Relaxed structures from a DFT study of B on Si's site next to C on Si's site in Si3N4 (P63/m)

They can include metastable forms and reference structures, such as a clean host or a free molecule. Learned potentials proposed many of the starting structures, and made any amorphous part.

A periodic cell (BCN96Si70, charge -1), relaxed in HSE06:
168
Lattice="0 -13.173 0 11.4082 -6.5865 0 -3.8027 6.5865 11.6245" pbc="T T T"
Si 11.165 -17.031 0.726
N 8.644 -15.336 0.733
Si 5.351 -14.727 0.731
Si 10.027 -14.28 0.733
N 5.237 -12.969 0.727
N 8.985 -11.189 0.739
N 1.35 -11.12 0.723
Si 7.398 -10.497 0.725
N 4.828 -8.793 0.719
N 7.62 -8.783 0.708
N -0.004 -8.74 0.728
Si 1.594 -8.072 0.717
Si 9.232 -8.126 0.687
Si 6.232 -7.751 0.71
N 1.385 -6.352 0.712
N 9.029 -6.389 0.717
N 5.184 -4.702 0.72
Si 3.634 -3.862 0.719
N 3.875 -2.248 0.74
N 0.967 -1.971 0.655
C 1.79 -0.906 0.695
N 2.138 -13.452 1.946
Si 2.172 -11.668 2.123
Si 0.206 -2.651 2.124
N 10.38 -17.57 2.176
Si 7.827 -15.837 2.192
N 6.27 -15.112 2.194
N 10 -13.362 2.212
Si 5.191 -12.033 2.166
Si 9.824 -11.634 2.188
N 3.777 -11.018 2.171
N 6.584 -10.993 2.184
Si 4.004 -9.286 2.172
N 10.03 -8.554 2.168
N 2.434 -8.542 2.171
N 6.208 -6.811 2.176
Si 1.39 -5.415 2.167
Si 8.985 -5.435 2.169
Si 6.019 -5.08 2.166
N 0.01 -4.364 2.151
N 2.786 -4.413 2.167
N 7.612 -4.39 2.18
Si 2.382 -1.195 3.502
Si 5.398 -14.696 3.62
N 5.191 -12.968 3.629
N 1.367 -11.23 3.598
Si -0.215 -10.498 3.627
Si 7.396 -10.504 3.638
N 0.008 -8.783 3.639
N 4.817 -8.784 3.628
N 7.606 -8.789 3.633
Si 1.595 -8.097 3.627
Si 9.195 -8.107 3.62
Si 6.221 -7.755 3.626
N 1.399 -6.375 3.626
N 9.02 -6.381 3.628
N 5.18 -4.617 3.624
Si 3.592 -3.907 3.603
N 0.998 -2.201 3.596
N 3.792 -2.182 3.607
N 8.64 -15.356 3.661
Si 10.032 -14.326 3.666
N 8.985 -11.205 3.652
N 2.375 -0.224 4.985
Si 5.177 -12.022 5.084
Si 2.206 -11.671 5.052
N 3.794 -10.983 5.081
N 6.587 -11.006 5.092
Si 4.007 -9.267 5.088
N 2.426 -8.552 5.086
N -1.411 -6.804 5.139
N 6.19 -6.799 5.08
Si 1.384 -5.431 5.081
Si 8.986 -5.43 5.083
Si -1.594 -5.08 5.11
Si 6.011 -5.068 5.079
N -0.005 -4.399 5.083
N 2.785 -4.408 5.072
N 7.604 -4.392 5.091
Si 0.202 -2.685 5.062
Si 7.819 -2.672 5.116
N -1.379 -1.971 5.078
N 6.23 -1.966 5.089
N -1.015 2.174 5.084
N 5.205 -12.967 6.54
N 1.377 -11.218 6.514
Si -0.209 -10.502 6.543
Si 7.396 -10.504 6.548
N 4.815 -8.764 6.541
N 7.606 -8.786 6.538
Si 1.59 -8.106 6.547
Si 9.197 -8.102 6.536
Si 6.221 -7.744 6.54
N 1.407 -6.379 6.54
N 9.016 -6.378 6.538
N 5.173 -4.621 6.534
Si 3.59 -3.913 6.529
N 1.013 -2.18 6.512
N 3.799 -2.196 6.519
Si 5.393 -1.523 6.543
Si 2.419 -1.158 6.478
N 8.617 -15.358 6.589
N 8.979 -11.221 6.568
N 0 -8.784 6.558
Si -1.391 -7.753 6.615
Si 5.185 -12.022 8
N 3.806 -10.976 7.993
N 6.588 -10.995 8.001
Si 4.012 -9.254 8.007
N 2.419 -8.557 8.003
N 6.192 -6.79 7.988
Si 1.377 -5.432 7.998
Si -1.6 -5.097 8.031
Si 6.012 -5.064 7.993
N -0.012 -4.398 7.989
N 2.785 -4.413 7.989
N 7.599 -4.398 7.993
Si 0.207 -2.679 7.977
N -1.372 -1.952 7.993
N 6.224 -1.974 7.991
N 2.391 -0.214 7.95
Si -2.423 1.163 7.997
Si 2.212 1.517 7.978
N -1.012 2.175 7.996
N -1.449 -6.825 8.106
Si 7.804 -2.682 8.061
N 1.391 -6.38 9.45
N 5.189 -4.602 9.447
Si 3.601 -3.909 9.444
N 1.027 -2.195 9.43
N 3.822 -2.196 9.439
Si 2.436 -1.166 9.416
N 5.225 0.2 9.45
N 1.382 1.973 9.431
Si 7.392 -10.484 9.455
N -0.035 -8.768 9.477
N 4.839 -8.751 9.451
N 7.614 -8.767 9.45
Si 1.571 -8.111 9.468
Si 6.234 -7.712 9.46
N -2.436 -4.633 9.478
Si -2.207 -1.485 9.451
Si 5.436 -1.537 9.469
N -2.418 0.237 9.459
Si -0.213 2.679 9.467
Si -1.485 -7.817 9.592
N -2.877 4.37 9.558
B 7.757 -2.645 10.841
Si 5.183 -12.016 10.897
N 3.807 -10.974 10.895
N 6.575 -10.974 10.901
Si 4.016 -9.249 10.905
N 2.454 -8.531 10.891
N 6.227 -6.728 10.904
Si 1.391 -5.446 10.911
Si -1.624 -5.07 10.945
Si 6.074 -4.968 10.908
N -0.019 -4.425 10.898
N 2.782 -4.406 10.894
N 7.636 -4.22 10.936
Si 0.209 -2.695 10.886
N -1.363 -1.954 10.894
N 6.307 -2.009 10.893
N 2.404 -0.222 10.871
Si -2.442 1.248 10.903
Si 2.213 1.508 10.892
N -0.989 2.158 10.904
N -1.647 -6.85 11.117

A periodic cell (BCN96Si70, net moment 1 μB), relaxed in HSE06:
168
Lattice="0 -13.173 0 11.4082 -6.5865 0 -3.8027 6.5865 11.6245" pbc="T T T"
N 3.641 -2.088 0.617
C 2.384 -1.192 0.633
N 8.6 -15.31 0.73
Si 5.316 -14.658 0.721
Si 10.03 -14.314 0.745
N 5.241 -12.947 0.727
N 1.349 -11.248 0.7
N 8.984 -11.193 0.743
Si -0.217 -10.505 0.718
Si 7.397 -10.485 0.733
N -0.005 -8.786 0.736
N 4.817 -8.798 0.718
N 7.61 -8.766 0.717
Si 1.59 -8.112 0.723
Si 9.208 -8.089 0.714
Si 6.207 -7.743 0.71
N 1.404 -6.382 0.723
N 8.987 -6.366 0.721
N 5.135 -4.542 0.718
Si 3.524 -3.855 0.712
N 1.176 -2.104 0.703
N 2.401 -13.512 1.942
Si 2.209 -11.753 2.096
Si 0.269 -2.635 2.137
N 10.373 -17.577 2.171
Si 7.791 -15.826 2.178
N 6.182 -15.148 2.157
N 10.023 -13.371 2.213
Si 5.194 -12.016 2.182
Si 9.831 -11.638 2.196
N 3.785 -11.016 2.172
N 6.592 -10.989 2.19
Si 4.003 -9.292 2.176
N 2.426 -8.565 2.178
N 10.072 -8.529 2.154
N 6.166 -6.782 2.16
Si 1.374 -5.428 2.173
Si 8.966 -5.418 2.173
Si 5.989 -5.048 2.165
N 0.015 -4.358 2.151
N 2.771 -4.396 2.174
N 7.584 -4.374 2.172
Si 2.435 -1.186 3.514
N 8.607 -15.328 3.635
Si 5.395 -14.694 3.633
N 5.216 -12.97 3.633
N 1.374 -11.295 3.57
Si -0.196 -10.529 3.612
Si 7.407 -10.497 3.644
N 4.82 -8.776 3.628
N 7.616 -8.776 3.613
Si 1.593 -8.11 3.632
Si 9.213 -8.1 3.612
Si 6.221 -7.742 3.618
N 1.412 -6.381 3.627
N 9.008 -6.375 3.622
N 5.174 -4.626 3.635
Si 3.594 -3.923 3.627
N 1.029 -2.177 3.613
N 3.815 -2.213 3.584
Si 10.035 -14.335 3.675
N 8.993 -11.211 3.661
N 0.009 -8.804 3.661
Si 2.221 -11.685 5.039
N 2.417 -0.233 5.002
Si 5.19 -12.018 5.088
N 3.804 -10.983 5.078
N 6.598 -11.001 5.096
Si 4.014 -9.266 5.089
N 2.422 -8.565 5.091
N 6.198 -6.801 5.082
Si 1.384 -5.433 5.085
Si 8.986 -5.432 5.079
Si -1.583 -5.092 5.123
Si 6.018 -5.073 5.086
N 0.003 -4.396 5.08
N 2.788 -4.412 5.083
N 7.608 -4.388 5.088
Si 0.215 -2.679 5.066
Si 7.82 -2.669 5.1
N -1.368 -1.966 5.071
N 6.231 -1.968 5.089
N -1.011 2.169 5.074
N -1.381 -6.818 5.156
N 5.209 -12.964 6.542
N 1.379 -11.229 6.499
Si -0.202 -10.519 6.528
N 4.81 -8.754 6.549
N 7.612 -8.797 6.534
Si 1.595 -8.105 6.548
Si 9.2 -8.11 6.53
Si 6.23 -7.748 6.542
N 1.421 -6.383 6.541
N 9.01 -6.382 6.533
N 5.184 -4.62 6.541
Si 3.6 -3.911 6.537
N 1.02 -2.183 6.521
N 3.812 -2.195 6.525
Si 5.405 -1.517 6.549
Si 2.425 -1.161 6.492
N 8.63 -15.351 6.554
N 8.986 -11.263 6.587
Si 7.412 -10.521 6.557
N 0.011 -8.802 6.631
Si -1.38 -7.749 6.659
Si 5.178 -12.013 7.995
N 3.793 -10.971 7.994
N 6.582 -10.996 8.003
Si 4.006 -9.255 8.007
N 2.404 -8.563 8.013
N 6.209 -6.79 7.996
Si 1.385 -5.424 7.992
Si 6.022 -5.057 8
N -0.011 -4.413 7.992
N 2.788 -4.4 7.99
N 7.611 -4.372 8.013
Si 0.206 -2.694 7.979
Si 7.854 -2.645 8.03
N -1.374 -1.971 7.985
N 6.248 -1.955 8.005
N 2.379 -0.21 7.962
Si -2.439 1.152 7.989
Si 2.204 1.517 7.969
N -1.023 2.166 7.978
Si -1.588 -5.161 8.057
N -1.394 -6.882 8.174
N 7.605 -8.795 9.448
N 1.447 -6.36 9.448
Si 3.595 -3.898 9.448
N 1.016 -2.202 9.439
N 3.809 -2.179 9.448
Si -2.212 -1.527 9.441
Si 2.408 -1.155 9.43
N -2.406 0.203 9.443
N 5.191 0.218 9.449
N 1.35 1.995 9.42
Si -0.251 2.656 9.436
N -2.697 4.455 9.447
Si 7.402 -10.52 9.459
N -0.103 -8.718 9.501
N 4.799 -8.731 9.461
Si 1.582 -8.063 9.454
B -1.468 -7.773 9.535
Si 6.23 -7.736 9.458
N -2.444 -4.69 9.485
N 5.182 -4.605 9.454
Si 5.409 -1.506 9.454
Si 5.156 -12.001 10.897
N 3.771 -10.957 10.899
N 6.558 -10.983 10.9
Si 3.983 -9.239 10.909
N 2.364 -8.568 10.907
N 6.22 -6.771 10.911
Si 1.384 -5.42 10.902
Si -1.61 -5.222 10.918
Si 6.03 -5.034 10.91
N -0.035 -4.443 10.895
N 2.782 -4.392 10.903
N 7.621 -4.341 10.914
Si 0.191 -2.718 10.889
N -1.377 -1.974 10.894
N 6.276 -1.938 10.902
N 2.35 -0.189 10.886
Si -2.446 1.155 10.895
Si 2.175 1.546 10.891
N -1.037 2.171 10.887
Si -3.506 3.977 10.882
N -1.443 -6.975 10.975

A periodic cell (BCN96Si70, charge -1), relaxed in HSE06:
168
Lattice="0 -13.173 0 11.4082 -6.5865 0 -3.8027 6.5865 11.6245" pbc="T T T"
B 2.426 -1.245 0.649
N 8.601 -15.321 0.728
Si 5.311 -14.696 0.732
Si 10.034 -14.331 0.744
N 5.251 -12.965 0.731
N 1.365 -11.294 0.682
N 8.991 -11.197 0.743
Si -0.193 -10.531 0.713
Si 7.4 -10.493 0.735
N 0.004 -8.803 0.732
N 4.823 -8.796 0.718
N 7.616 -8.771 0.712
Si 1.594 -8.114 0.724
Si 9.219 -8.098 0.714
Si 6.213 -7.744 0.71
N 1.403 -6.386 0.724
N 8.995 -6.373 0.721
N 5.147 -4.585 0.73
Si 3.551 -3.847 0.727
N 1.126 -2.143 0.724
N 3.711 -2.143 0.71
N 2.42 -13.471 2.023
Si 2.219 -11.766 2.116
Si 0.267 -2.649 2.136
N 10.39 -17.591 2.169
Si 7.798 -15.834 2.182
N 6.204 -15.154 2.176
N 10.017 -13.384 2.212
Si 5.188 -12.029 2.179
Si 9.834 -11.651 2.199
N 3.795 -11.006 2.175
N 6.594 -10.997 2.191
Si 4.01 -9.293 2.178
N 2.433 -8.563 2.178
N 10.06 -8.548 2.163
N 6.181 -6.794 2.168
Si 1.382 -5.432 2.179
Si 8.979 -5.427 2.174
Si 5.999 -5.06 2.169
N 0.012 -4.379 2.169
N 2.784 -4.419 2.187
N 7.598 -4.384 2.181
Si 2.438 -1.166 3.526
N 8.619 -15.342 3.643
Si 5.395 -14.702 3.639
N 5.227 -12.974 3.64
N 1.385 -11.26 3.586
Si -0.189 -10.527 3.614
Si 7.407 -10.507 3.645
N 0.011 -8.804 3.644
N 4.825 -8.777 3.633
N 7.617 -8.787 3.624
Si 1.597 -8.116 3.632
Si 9.213 -8.111 3.616
Si 6.227 -7.749 3.624
N 1.41 -6.389 3.635
N 9.011 -6.385 3.625
N 5.18 -4.631 3.64
Si 3.595 -3.92 3.634
N 1.032 -2.184 3.619
N 3.815 -2.213 3.638
Si 10.041 -14.341 3.676
N 8.991 -11.223 3.664
N 2.409 -0.229 5.032
Si 5.19 -12.025 5.09
Si 2.219 -11.682 5.05
N 3.808 -10.985 5.087
N 6.599 -11.006 5.1
Si 4.017 -9.269 5.092
N 2.431 -8.564 5.09
N 6.203 -6.805 5.088
Si 1.387 -5.44 5.091
Si 8.991 -5.439 5.081
Si -1.579 -5.097 5.124
Si 6.02 -5.076 5.09
N 0.005 -4.4 5.09
N 2.793 -4.422 5.094
N 7.612 -4.395 5.096
Si 0.224 -2.681 5.066
Si 7.823 -2.676 5.101
N -1.367 -1.975 5.079
N 6.24 -1.969 5.1
N -1.01 2.16 5.071
N -1.381 -6.82 5.161
N 5.21 -12.966 6.55
N 1.375 -11.226 6.508
Si -0.205 -10.518 6.526
N 7.614 -8.804 6.541
Si 1.592 -8.117 6.545
Si 9.203 -8.114 6.535
Si 6.231 -7.752 6.548
N 1.415 -6.391 6.545
N 9.011 -6.386 6.538
N 5.191 -4.615 6.547
Si 3.601 -3.91 6.544
N 1.025 -2.193 6.531
Si 2.424 -1.156 6.509
N 8.639 -15.354 6.552
N 8.982 -11.289 6.593
Si 7.411 -10.529 6.561
N 0.013 -8.808 6.552
N 4.806 -8.751 6.557
Si -1.36 -7.775 6.648
N 3.817 -2.193 6.553
Si 5.414 -1.519 6.559
Si 5.165 -12.009 7.999
N 3.783 -10.967 8
N 6.574 -10.996 8.004
Si 3.985 -9.246 8.013
N 2.381 -8.569 8.018
N 6.216 -6.785 7.998
Si 1.391 -5.438 8
Si 6.032 -5.05 8.005
N -0.014 -4.43 7.992
N 2.79 -4.407 7.995
N 7.624 -4.362 8.024
Si 0.207 -2.708 7.983
Si 7.883 -2.638 8.033
N -1.372 -1.979 7.989
N 6.274 -1.947 8.016
N 2.368 -0.202 7.98
Si -2.423 1.154 7.994
Si 2.184 1.533 7.987
N -1.026 2.177 7.978
Si -1.593 -5.168 8.066
N -1.405 -6.919 8.203
N 7.603 -8.79 9.448
N 1.443 -6.37 9.449
N 1.019 -2.215 9.441
N 3.812 -2.183 9.45
Si -2.209 -1.527 9.445
Si 2.408 -1.158 9.435
N -2.396 0.201 9.445
N 1.33 2.041 9.43
Si -0.283 2.749 9.443
Si 7.395 -10.512 9.456
N -0.162 -8.676 9.452
N 4.797 -8.729 9.46
Si 1.498 -8.089 9.458
C -1.39 -7.787 9.518
Si 6.227 -7.735 9.46
N -2.448 -4.666 9.467
N 5.185 -4.607 9.456
Si 3.595 -3.904 9.454
Si 5.413 -1.508 9.458
N 5.187 0.216 9.45
N -2.62 4.478 9.458
N -1.412 -6.991 10.798
Si 5.153 -12.001 10.899
N 3.77 -10.958 10.897
N 6.563 -10.991 10.897
Si 3.966 -9.233 10.905
N 2.356 -8.572 10.897
N 6.221 -6.776 10.916
Si 1.386 -5.442 10.907
Si -1.602 -5.252 10.871
Si 6.04 -5.036 10.911
N -0.03 -4.452 10.895
N 2.784 -4.401 10.906
N 7.629 -4.344 10.887
Si 0.194 -2.731 10.895
N -1.372 -1.979 10.896
N 6.286 -1.941 10.893
N 2.352 -0.189 10.883
Si -2.425 1.162 10.898
Si 2.164 1.553 10.89
N -1.032 2.181 10.897
Si -3.484 3.977 10.914

A periodic cell (BCN96Si70, charge -2, net moment 1 μB), relaxed in HSE06:
168
Lattice="0 -13.173 0 11.4082 -6.5865 0 -3.8027 6.5865 11.6245" pbc="T T T"
N 8.637 -15.354 0.732
Si 5.397 -14.707 0.713
Si 10.079 -14.381 0.735
Si 2.441 -14.238 0.659
N 5.235 -12.991 0.708
N 1.614 -11.33 0.652
N 8.961 -11.214 0.727
Si 7.361 -10.515 0.727
N 0.05 -8.85 0.736
N 4.801 -8.829 0.722
N 7.583 -8.794 0.733
Si 1.611 -8.115 0.724
Si 9.177 -8.117 0.732
Si 6.178 -7.773 0.73
N 1.4 -6.382 0.727
N 9.018 -6.392 0.744
N 5.187 -4.604 0.734
Si 3.59 -3.894 0.722
N 3.795 -2.182 0.703
N 1.029 -2.126 0.713
Si -0.003 -10.626 0.779
C 2.461 -11.781 1.728
N 3.695 -11.088 2.05
N 2.456 -13.213 2.071
N 10.465 -17.629 2.196
Si 7.82 -15.851 2.181
N 6.228 -15.153 2.176
N 10.008 -13.377 2.167
Si 5.141 -12.048 2.156
Si 9.819 -11.649 2.178
N 6.547 -11.006 2.19
Si 3.946 -9.357 2.156
N 10.02 -8.564 2.181
N 2.434 -8.536 2.179
N 6.155 -6.803 2.178
Si 1.378 -5.43 2.18
Si 9.035 -5.424 2.189
Si 6.018 -5.066 2.186
N 0.004 -4.368 2.171
N 2.776 -4.393 2.173
N 7.623 -4.4 2.191
Si 0.223 -2.64 2.163
N 8.607 -15.331 3.636
Si 5.386 -14.682 3.626
Si 10.017 -14.309 3.635
N 5.217 -12.958 3.638
N 8.978 -11.203 3.636
Si 7.382 -10.51 3.64
N 4.812 -8.84 3.601
N 7.592 -8.789 3.632
N -0.035 -8.75 3.637
Si 1.575 -8.139 3.632
Si 9.185 -8.103 3.634
Si 6.188 -7.773 3.617
N 1.411 -6.382 3.627
N 9.003 -6.379 3.645
N 5.162 -4.591 3.629
Si 3.574 -3.858 3.619
N 1.028 -2.09 3.598
N 3.774 -2.133 3.59
Si 2.421 -0.999 3.573
Si -0.168 -10.497 3.683
N 1.357 -11.036 3.81
Si 5.182 -12.011 5.1
Si 2.185 -11.596 5.082
N 3.818 -10.974 5.118
N 6.607 -11.012 5.11
Si 4.008 -9.273 5.08
N 2.455 -8.511 5.09
N -1.418 -6.77 5.091
N 6.158 -6.807 5.07
Si 1.386 -5.424 5.071
Si 8.972 -5.42 5.097
Si 5.989 -5.072 5.079
Si -1.582 -5.043 5.104
N 0.014 -4.362 5.058
N 2.782 -4.382 5.076
N 7.576 -4.395 5.089
Si 7.81 -2.678 5.087
Si 0.232 -2.637 5.058
N -1.373 -1.963 5.081
N 6.22 -1.97 5.083
N 2.414 -0.165 5.09
N -1.084 2.217 5.122
N 8.616 -15.335 6.539
Si -0.196 -10.504 6.539
N 0.009 -8.778 6.537
N 4.831 -8.771 6.538
N 7.611 -8.783 6.538
Si 1.602 -8.1 6.533
Si 9.202 -8.105 6.54
Si -1.373 -7.735 6.537
Si 6.226 -7.749 6.535
N 1.419 -6.371 6.527
N 8.999 -6.382 6.546
N 5.168 -4.629 6.544
Si 3.591 -3.901 6.537
N 1.027 -2.154 6.524
N 3.808 -2.188 6.534
Si 5.398 -1.514 6.543
Si 2.432 -1.131 6.522
N 5.232 -12.964 6.557
N 1.384 -11.207 6.605
N 9.009 -11.186 6.574
Si 7.417 -10.507 6.569
Si 5.218 -12.016 8.017
N 3.827 -10.985 8.018
N 6.64 -11.02 8.036
Si 4.026 -9.269 7.994
N 2.444 -8.556 7.987
N -1.391 -6.789 7.98
N 6.208 -6.802 7.994
Si 1.388 -5.433 7.986
Si 6.014 -5.076 7.998
N 0.023 -4.387 7.963
N 2.792 -4.409 7.989
N 7.604 -4.387 7.997
Si 0.225 -2.676 7.98
Si 7.823 -2.667 7.999
N -1.358 -1.958 7.987
N 6.228 -1.978 7.998
N 2.408 -0.216 8.006
Si -2.418 1.159 7.997
Si 2.226 1.513 8.018
N -1.016 2.177 8.004
Si -1.569 -5.062 8.06
N 0.006 -8.782 9.441
N 4.838 -8.769 9.448
N 7.632 -8.811 9.449
Si 1.601 -8.115 9.439
Si 6.256 -7.768 9.448
N 1.431 -6.393 9.427
N 1.021 -2.201 9.444
Si -2.195 -1.527 9.45
N -2.4 0.204 9.445
Si -0.2 2.677 9.449
N -2.777 4.428 9.447
Si 7.501 -10.557 9.506
Si -1.365 -7.699 9.453
N -2.332 -4.65 9.547
N 5.171 -4.641 9.455
Si 3.583 -3.924 9.456
N 3.804 -2.206 9.454
Si 5.393 -1.524 9.454
Si 2.412 -1.172 9.452
N 5.232 0.201 9.466
N 1.391 1.969 9.472
N -1.357 -6.708 10.849
N -0.073 -4.45 10.844
Si 5.245 -12.018 10.926
N 3.838 -10.992 10.913
Si 4.033 -9.272 10.903
N 2.442 -8.578 10.89
N 6.232 -6.816 10.908
Si 1.315 -5.441 10.883
B -1.518 -5.111 10.878
Si 6.017 -5.086 10.909
N 2.752 -4.422 10.895
N 7.605 -4.384 10.904
Si 0.181 -2.757 10.884
Si 7.824 -2.659 10.899
N 6.221 -1.983 10.906
N -1.348 -1.938 10.894
N 2.376 -0.221 10.91
Si -2.423 1.153 10.9
Si 2.233 1.513 10.915
N -1.016 2.172 10.899
N 6.685 -11.058 10.955
